DFT results

LaY2RhPd2Al3 (Amm2, #38) (on the lattice of LaY2RhPd2Sn3) was studied in r2SCAN, where its mean distance to the nearest neighbour equals 2.818 Å and its mean distance from the Al site to its 12 nearest neighbours equals 3.133 Å.